1. clean (0001) surface of ruthenium, 1-hexene adsorbed, 1.01 nm² cell, gas at 10 Pa: transition-state theory on rev-vdW-DF2//r²SCAN+rVV10 (remark: this method missed its lab check on desorption) log10 of the equilibrium fractional coverage by the intact molecule, ignoring reactions (250 °C) 0.0
2. low-density amorphous InGaZnO4 (4.75 g/cm³), In atom (bonded to 5 O at 2.08 to 2.24 Å), defect-free, quenched sample 6: r²SCAN with semicore states (remark: such values missed their lab check, which had only other elements; a learned potential made the glass) quadrupole coupling C_Q of ¹¹⁵In 164 MHz
3. monoclinic P21/c Hf0.25Zr0.75O2 with 12.5% cation-site Gd doping and 3.12% of O sites vacant for charge compensation, stress-free, one quasi-random Zr21Hf7Gd4O62 cell: r²SCAN+rVV10 effective coordination number of O 3.4, mean bond length of O 2.146 Å
4. reaction Co(tmeda)Cl* → CoCl* + tmeda* on Al/Co-terminated CoAl(110), tmeda: tetramethylethylenediamine: rev-vdW-DF2 (remark: this method puts whole depositions too far uphill; the program warned about an electronic state) reaction energy (each species adsorbed separately) 0.16 eV